DFT results

| formula | space group | system | theory | remark | result | lab value |
|---|---|---|---|---|---|---|
| α-iron | - | +1% biaxial strain in the (001) plane | DFT (PBE) | - | density of states within about 0.2 eV of the Fermi level 0.975 states/eV per atom; mean Fermi velocity 3.891 10⁵ m/s; spin polarisation near the Fermi level 45.15 %; largest spin moment on one atom 2.212 μB; energy relative to the unstrained cell 1.648 meV/atom; mean in-plane stress, positive in tension 2.646 GPa | unstrained Fe (bcc, Im-3m): ordered moment = 2.22 μB (for Fe, polarised neutron diffraction) |
| SnTiSe₃Te | - | sheet | WC | - | density of states within about 0.2 eV of the Fermi level 0.287 states/eV per atom | - |
| fluorite-type PtGa2 | Fm-3m | +1.6% biaxial strain in the (001) plane | DFT (r2SCAN) | - | density of states within about 0.2 eV of the Fermi level 0.360 states/eV per atom; mean Fermi velocity 11.12 10⁵ m/s; energy relative to the unstrained cell 2.429 meV/atom; mean in-plane stress, positive in tension 1.386 GPa | - |
| A15 V₃Pb | - | - | DFT (LDA) | - | density of states within about 0.2 eV of the Fermi level 1.416 states/eV per atom | - |
| NiCu5Al2 | R-3m | - | WC | - | density of states within about 0.2 eV of the Fermi level 0.315 states/eV per atom | - |
| ordered HgGaS₀.₅Se₁.₅ | - | sheet, on the lattice of In2Ga2SSe3 | PBE+D3(BJ) | - | density of states within about 0.2 eV of the Fermi level 0.608 states/eV per atom | - |
| Ir2PtNiSi4 | Pm | +4.5% uniaxial strain along [001], other dimensions held | DFT (PBE) | - | density of states within about 0.2 eV of the Fermi level 0.259 states/eV per atom; energy relative to the unstrained cell 23.88 meV/atom; uniaxial stress, positive in tension 11.46 GPa | - |
| SiSn | C2/c | - | optB86b-vdW | - | density of states within about 0.2 eV of the Fermi level 0.243 states/eV per atom | - |
| MnZnTe2 | R-3m | - | DFT (r2SCAN) | - | density of states within about 0.2 eV of the Fermi level 0.433 states/eV per atom; mean Fermi velocity 5.328 10⁵ m/s; spin polarisation near the Fermi level 14.54 %; largest spin moment on one atom 4.118 μB | - |
| PdCoOS | R3m | +2% biaxial strain in the (11-20) plane | DFT (PBEsol) | doubtful | density of states within about 0.2 eV of the Fermi level 0.476 states/eV per atom | - |
| Heusler Co2FeIn | Fm-3m | - | LAK | doubtful | density of states within about 0.2 eV of the Fermi level 0.617 states/eV per atom; spin polarisation near the Fermi level -51.60 % | - |
| SnMoTe4 | P2/m | - | SCAN | - | density of states within about 0.2 eV of the Fermi level 0.611 states/eV per atom | - |
| TiMoCN | R3m | - | PW91 | - | density of states within about 0.2 eV of the Fermi level 0.392 states/eV per atom; mean Fermi velocity 5.168 10⁵ m/s | - |
| TaC (tantalum carbide) | P6̄m2, #187 | on the lattice of TaN | DFT (r2SCAN) | - | density of states within about 0.2 eV of the Fermi level 0.693 states/eV per atom; mean Fermi velocity 4.292 10⁵ m/s | - |
| ordered Ta₀.₄Nb₀.₆N | C2/m, #12 | at 4 GPa | DFT (r2SCAN) | - | density of states within about 0.2 eV of the Fermi level 0.376 states/eV per atom | - |
| B2 W₀.₅Mo₀.₅ | - | - | MS2 | - | density of states within about 0.2 eV of the Fermi level 0.491 states/eV per atom; mean Fermi velocity 6.324 10⁵ m/s | - |